Computed values

1. H atom adsorbed on the mixed Ni/Si-terminated NiSi(111) surface with 2.6 H/nm² preadsorbed, 1.16 nm² surface supercell: RPBE//rev-vdW-DF2 (remark: the same calculation in rev-vdW-DF2 missed its lab check on clean surfaces) E_form (ref. H2(g)) -0.10 eV, ΔE_ads relative to the clean surface (positive = weaker adsorption) 0.43 eV
2. O_i in a-Ga-Zn-O (Ga:Zn = 1:1), at a site where it rests at charge 0 as a peroxide ion, with O bonded to Zn at 1.96 Å, Zn at 2.07 Å, and O bonded to Zn at 2.03 Å, Zn at 2.16 Å, Zn at 2.19 Å, Zn at 2.42 Å, Fermi level at the conduction band minimum, against ½O2: HISS (remark: a learned potential made the glass; not checked against measurements, and a related check on crystals missed; a single hole may be bound too weakly; one site in one model; may include the glass's own relaxation; a lower form of another sort isn't counted) formation energy in charge state -1 -0.59 eV